Computed values

When CsTmZnSe3 (space group Cmcm) is calculated with r²SCAN+rVV10 (remark: without LO-TO splitting), the highest phonon wavenumber at q = 0 (without LO–TO splitting) is 238 cm⁻¹.
We ran DFT-r2SCAN on SrPtSbO6 (space group P312) (at 300 kelvin) and found that its median group velocity of heat-carrying phonons along the direction of lowest thermal conductivity is 1.5 km s⁻¹ and its median phonon lifetime (heat-carrying modes, minimum-κ direction) is 15 ps.
When Sr2InGaO5 (space group Cmc21) is calculated with DFT-r2SCAN (remark: signs depend on the cell's orientation), the clamped-ion electro-optic coefficient r23 is 0.20 pm/V, the clamped-ion electro-optic coefficient r33 is -0.09 pm/V, the clamped-ion electro-optic coefficient r42 is 0.21 pm/V, the clamped-ion electro-optic coefficient r51 is 0.13 pm/V and the clamped-ion electro-optic coefficient r13 is 0.12 pm/V.
When electrons in the conduction band of SrRh2(SeO3)4 (space group P2/m) is calculated with r²SCAN + SOC, the peak τ-scaled power factor σS²/τ at 300 K is 21 ×10¹⁰ W/(m K² s), the peak τ-scaled power factor σS²/τ at 600 K is 36 ×10¹⁰ W/(m K² s) and the peak τ-scaled power factor σS²/τ at 900 K is 40 ×10¹⁰ W/(m K² s).